DFT results

* B33 ZrAl, J ∥ [001] on (100), single crystal, Fuchs-Sondheimer-type diffuse surfaces with p = 0: r²SCAN + a Boltzmann size-effect model (remark: not checked against measurements; its bulk resistivity comes from a calculation that missed its lab check) ρ(295 K) of a square wire, w = h = 5 nm 70.4 μΩ-cm, ρ(295 K) of a square wire, w = h = 10 nm 56.6 μΩ-cm, ρ(295 K) of a square wire, w = h = 20 nm 49.3 μΩ-cm
* Ga-doped wurtzite Al0.67Sc0.33N with Ga on 8.33% of cation sites, (0001) film, ε_xx = ε_yy = +1%, single SQS cell (Al28Sc16Ga4N48): r²SCAN+rVV10 mean Born effective charge of Al, ⊥ c 2.65 e, mean BEC of Al along c 2.78 e, mean Born effective charge of Sc, ⊥ c 3.00 e, mean BEC of Sc along c 3.29 e, mean Born effective charge of Ga, ⊥ c 2.66 e, mean BEC of Ga along c 2.88 e
* single gas-phase pair of neutral Cu and La atoms, spin-polarized (unrestricted), lowest state found: scalar-relativistic r²SCAN ⟨S**2⟩ at r = 1.3 Å 2.03, ⟨S**2⟩ at r = 1.4 Å 2.02, ⟨S**2⟩ at r = 1.5 Å 2.02, ⟨S**2⟩ at r = 1.6 Å 2.02, ⟨S**2⟩ at r = 1.8 Å 2.03, ⟨S**2⟩ at r = 2 Å 2.04
* reaction MoO2Cl2* + SiCl3* → MoO2Cl* + SiCl4* on Mo/Si-terminated tetragonal MoSi2(110): RPBE//rev-vdW-DF2 E_TS − E_IS, with the reactants adsorbed separately as the initial state 0.67 eV
* La-doped wurtzite GaN with La on 16.7% of cation sites, (0001) film biaxially strained by -1%, one Ga40La8N48 SQS, P reversal in 48 f.u., lowest path found, path unconstrained: r²SCAN+rVV10 (remark: not checked against measurements) ferroelectric switching barrier 78.5 meV per formula unit
* polar orthorhombic Hf0.5Zr0.5O2 (space group 29) with a cation-site Si fraction of 3.12%, 0 GPa, Zr16Hf15SiO64 quasirandom supercell, single configuration, single domain, 1-axis on the long axis, 3-axis on the polarization vector as defined from cubic fluorite: DFT (r2SCAN) (remark: not checked against measurements) elastic constant C44 89 GPa, elastic constant C55 87 GPa, elastic constant C66 121 GPa
* AlClI3* dissociation to AlI3* + Cl* on the (110) face of the γ phase of TiAl, Al-terminated: rev-vdW-DF2 (remark: this method missed its lab check; a bond is so stretched that an adsorbate may be little more than its pieces; the saddle has no imaginary mode on a rigid slab; a reactant or product has no intact minimum; further bonds break past the saddle) transition-state energy relative to the adsorbed reactant 0.04 eV
* dissociative electron ionisation of an isolated TiCl3(NCO) molecule into TiCl3⁺, neutral NCO and 2 outgoing electrons: r²SCAN-D4//ωB97X-D3(BJ) (remark: not checked against measurements) thermochemical reaction threshold ΔE(0 K) 12.89 eV